Calculated properties

- HZO (HfZrO<sub>4</sub>) in Pc, F replacing O adjacent to La replacing Hf, polar orthorhombic phase, Hf and Zr in alternate (001) planes, charge +1, spin 1/2, on the O site with 1 Hf and 2 Zr at a mean 2.11 Å, about C1 symmetry, nucleus: Zr with 7 O at 2.02 to 2.29 Å, 4.02 Å from the atom with the most spin: HSE06 (remark: a lower, rearranged state exists; the isotropic part is numerically unsure by about 3 MHz; the isotropic part lacks core polarization) ⁹¹Zr isotropic hyperfine coupling constant -14.9 MHz
- monoclinic ZrO2 in P21/c, Y on Zr's site next to interstitial H, charge +1, spin 1/2, about C1 symmetry, nucleus: Zr with 7 O at 2.08 to 2.19 Å, 2.08 Å from the atom with the most spin: DD-PBE0 on HSE06 geometries (remark: a lower, rearranged state exists; the isotropic part is numerically unsure by about 3 MHz; the isotropic part lacks core polarization) ⁹¹Zr isotropic hyperfine coupling constant 11.4 MHz
- ZrSiO4 in I41/amd, N on O's site next to Y on Zr's site, charge 0, spin 1, about Cs symmetry, nucleus: Zr with 7 O at 2.06 to 2.30 Å and 1 N at 2.26 Å, 2.26 Å from the atom with the most spin: DD-PBE0 on HSE06 geometries (remark: the isotropic part is numerically unsure by about 3 MHz; the isotropic part lacks core polarization) ⁹¹Zr isotropic hyperfine coupling constant 9.61 MHz
- beta-Ga2O3 in C2/m, Be on Ga's site next to Zr on Ga's site, charge +1, spin 1/2, on the Ga site with 4 O at a mean 1.84 Å and the Ga site with 6 O at a mean 2.00 Å, about C1 symmetry, nucleus: Zr with 6 O at 2.02 to 2.16 Å, part of the defect, 4.69 Å from the atom with the most spin: r2SCAN on HSE06 geometries (remark: the isotropic part is numerically unsure by about 3 MHz; the isotropic part lacks core polarization; in a test radical the isotropic part was over 25% off the all-electron value) ⁹¹Zr isotropic hyperfine coupling constant -0.10 MHz
- wurtzite AlN in P63mc, Ge on Al's site next to Zr on Al's site, charge +1, spin 1/2, about Cs symmetry, nucleus: Zr with 5 N at 2.04 to 2.71 Å, part of the defect and with the most spin: r2SCAN on HSE06 geometries (remark: hardly checked against measurements for such a metal; this charge is never the stable one; much of the isotropic part may be the PAW potential's error; the isotropic part is numerically unsure by about 3 MHz; the orbital term is left out, and may be large; the isotropic part lacks core polarization; in a test radical the isotropic part was over 25% off the all-electron value) ⁹¹Zr isotropic hyperfine coupling constant 57.7 MHz
- alpha-aluminum oxide in R-3c, C replacing O adjacent to Zr replacing Al, charge 0, spin 1/2, about C1 symmetry, nucleus: Zr with 5 O at 2.00 to 2.18 Å and 1 C at 2.04 Å, part of the defect, 2.04 Å from the atom with the most spin: r2SCAN on HSE06 geometries (remark: the isotropic part is numerically unsure by about 3 MHz; the isotropic part lacks core polarization; in a test radical the isotropic part was over 25% off the all-electron value) ⁹¹Zr isotropic hyperfine coupling constant -176 MHz
- monoclinic hafnia in P2<sub>1</sub>/c, Y replacing Hf adjacent to Zr replacing Hf, charge +1, spin 1, about C1 symmetry, nucleus: Zr with 7 O at 2.00 to 2.27 Å, part of the defect, 3.65 Å from the atom with the most spin: DD-PBE0 on HSE06 geometries (remark: the isotropic part is numerically unsure by about 3 MHz; the isotropic part lacks core polarization) ⁹¹Zr isotropic hyperfine coupling constant 0.33 MHz